With HISS, we obtain for rhombohedral HgInPSe(11-20) (R3m) (8.4 Å thin film) an E_vac − E_VBM of 6.11 eV. Calculations on trigonal ordered KPbAs0.5Sb0.5(11-20) (P3m1) (4.4 Å thin film) with DFT-LDA yield an E_vac − E_VBM of 2.83 eV. With r2SCAN meta-GGA, we obtain for monoclinic YCuSTe(010) (P21/c) (7.4 Å thin film) an E_vac − E_VBM of 5.13 eV. Calculations on orthorhombic HgP2(100) (Pna21) (19.6 Å thin film) with DFT (PBEsol) yield an E_vac − E_VBM of 4.83 eV. Calculations on orthorhombic Ag2S3(010) (Fdd2) (12.3 Å thin film) with r2SCAN+D3(BJ)-ATM yield an E_vac − E_VBM of 5.46 eV. With DFT (PBEsol), we obtain for the (11-20) surface plane of rhombohedral cesium hexafluoroaurate (CsAuF6) (R-3m) (12.1 Å thin film) an E_vac − E_VBM of 8.69 eV. With HSE12s, we obtain for the (010) surface of CsSnF2Br (Cm) (10.7 Å film) an E_vac − E_VBM of 6.16 eV. Calculations on hexagonal ordered CaCuP0.5As0.5(11-20) (P-6m2) (8.1 Å thin film) with r2SCAN meta-GGA yield an E_vac − E_VBM of 3.79 eV. With r2SCAN meta-GGA, we obtain for the (100) surface of SrO2 (Immm) (14.7 Å film) an E_vac − E_VBM of 3.42 eV. Calculations on a two-dimensional (2D) nanosheet of rhombohedral TeSe2 (R-3m) (5 monolayers) with optPBE-vdW yield an E_vac − E_VBM of 5.77 eV. With sX-LDA, we obtain for the (10-10) surface plane of hexagonal alumina (Al2O3) (P63/mmc) (5.2 Å thin film) an E_vac − E_VBM of 7.91 eV. With DFT (PBEsol), we obtain for tetragonal BeCu2Br4(100) (I-42m) (5.6 Å thin film) an E_vac − E_VBM of 5.65 eV.